1. monoclinic HfO₂, hafnium-site palladium, charge -1, spin 1/2, about C1 symmetry, nucleus: Pd with 6 O at 1.97 to 2.24 Å, part of the defect and with the most spin: PBEsol on HSE06 geometries (remark: transition-metal guests' couplings missed their lab check; the orbital term is left out, and may be large) ¹⁰⁵Pd axial hyperfine constant b (with A∥ = a + 2b) -34.8 MHz